Q: What does PBEsol+D3(BJ) give for Ga$_2$SbAs (Pmn2$_1$, #31)?
A: The V/N is 24.9 Å^3/atom.